Simulation summary

We ran HSE06 at r2SCAN's lattice on a defect pair of Ge on the In site and N on the O site in bixbyite indium(III) oxide (Ia$\bar{3}$) (q = 0, point group C1) and found that its nitrogen–germanium bond distance in the defect center is 1.920 Å.